First-principles data

Compound, Symmetry, Theory, DOS at E_F [per eV per atom]
Al3Ge, #221, r2SCAN meta-GGA, 0.36
Ni3Cu2Zn2, C2/m, r2SCAN meta-GGA, 0.59
ordered Hf0.8Zr0.2Zn, #123, r2SCAN meta-GGA, 0.21
AcOsAl4Si2, P4/mmm, r2SCAN meta-GGA, 0.35
La2YAu2, #127, r2SCAN meta-GGA, 1.01
CaMn3Al9, C2/m, r2SCAN meta-GGA, 0.39
ordered Zr0.75Ti0.25Rh, #123, r2SCAN meta-GGA, 1.20
Zr2TiPdN, #123, r2SCAN meta-GGA, 0.70
CaTa6C3S6, C2/m, r2SCAN meta-GGA, 0.23
GeTe3, #25, r²SCAN+rVV10, 0.35
YTiC2, #194, r2SCAN meta-GGA, 0.33
Tm5Tl3, P63/mcm, r2SCAN meta-GGA, 1.00